the reaction O3* → O2* + O* on Ir(111) precovered with 5.8 O per nm², 1.03 nm² cell by RPBE//rev-vdW-DF2 (remark: any barrier to entering the layer is left out; no saddle was found on the path) => energy of the proposed path's top relative to the gas-phase reactant -1.47 eV
activated complex in the gas-phase protolytic reaction TaBr5 + HN(CH3)2 → Ta(N(CH3)2)Br4 + HBr, on the singlet potential energy surface by ωB97X-D3(BJ) => H-Br distance (forming bond) 1.93 Å, H-Br Mayer bond order (forming bond) 0.49
Sb_6 adsorbed on 4H-SiC(0001) precovered with 1 ML of H (one atop each topmost Si), lowest-lying isomer found, unreacted with the support by HSE06+D3(BJ)//r²SCAN+rVV10 (remark: the same calculation in r2SCAN+rVV10 missed its lab check; rests on an intact structure that is metastable against reacting with the surface) => binding energy per atom against isolated adatoms (positive if bound) 2.18 eV
hexagonal La2O3(0001) dosed from the pristine state to 1.7 adsorbed HCl per nm², removal of one surface atom as H2O(g), 1.20 nm² supercell by r²SCAN+rVV10 (remark: not checked against measurements; an upper bound) => removal energy (at the easiest site found, with any ligands taken from the surface) 1.51 eV
amorphous indium gallium oxide with an atomic In:Ga ratio of 1:5, O atom (bonded to 3 Ga; 3.68 Å from the defect) at an O vacancy holding one H (charge +1; as H on metal; the missing O was bonded to 3 Ga; nearest metals Ga at 1.7 Å, Ga at 2.1 Å, Ga at 2.2 Å, Ga at 3.4 Å and Ga at 3.6 Å) by HSE06 on r²SCAN geometries (remark: such values missed their lab check; a learned potential made the glass; the structure isn't a minimum in HSE06) => quadrupole coupling C_Q of ¹⁷O 5.25 MHz
hydroxylated α-cristobalite SiO2(101) with 4.9 single silanols per nm², reaction O-Ni(C5H5)* + N2H4 → O-Ni(NHNH2)* + CpH (co-reactant's ligand exchange; following O-H* + NiCp2 → O-Ni(C5H5)* + CpH; the grafted Ni is bonded to one O of the surface), 1.63 nm² supercell by transition-state theory on ωB97M-V//r²SCAN+rVV10 (remark: r2SCAN+rVV10 missed its lab check on barriers) => log10 of the rate of crossing the barrier in s⁻¹ (from the gas at 1 Torr, per free site, 200 °C) -6.4, log10 of the rate of crossing the barrier in s⁻¹ (from the gas at 1 Torr, per free site, 300 °C) -5.2, log10 of the rate of crossing the barrier in s⁻¹ (from the gas at 1 Torr, per free site, 400 °C) -4.3, log10 of the rate constant of crossing the barrier in s⁻¹ (from the adsorbed state, 100 °C) -11.4, log10 of the rate constant of crossing the barrier in s⁻¹ (from the adsorbed state, 200 °C) -6.3, log10 of the rate constant of crossing the barrier in s⁻¹ (from the adsorbed state, 300 °C) -3.1
m-zirconium(IV) oxide, defect pair of gallium on the zirconium site and hafnium on the zirconium site, defect charge of -1 by r²SCAN => Bader charge of O (one atom 3.1 Å from the defect's centre) -1.35 e, Bader charge of Zr (one atom 3.2 Å from the defect's centre) 2.66 e, Bader charge of Zr (one atom 3.3 Å from the defect's centre) 2.66 e, Bader charge of O (mean over 2 atoms 3.3 Å from the defect's centre) -1.35 e, Bader charge of O (one atom 3.7 Å from the defect's centre) -1.37 e, Bader charge of O (one atom 4.2 Å from the defect's centre) -1.31 e
Al(CH3)2Cl* dissociation to Al(CH3)Cl* + CH3* on Ir-precovered IrAl(110) (Al/Ir termination, 15.6 Ir adatoms nm⁻²), supercell area of 1.02 nm² by harmonic transition-state theory on r²SCAN+rVV10//rev-vdW-DF2 (remark: the same calculation in rev-vdW-DF2 missed its lab check on clean surfaces' barriers; may be too fast, as any rise to the separated fragments isn't counted; further bonds break past the saddle) => log10 of the reaction probability per collision from the gas (300 °C) 0.0